DFT results

When CrN2 in P-6m2 is calculated with HSE06, the computed Eg^dir is 0.97 eV and the bandgap calculated with spin–orbit coupling (SOC) is 0.49 eV.
When AgCdBr4 in P2/m, #10 is calculated with HSE06, the computed Eg^dir is 1.07 eV.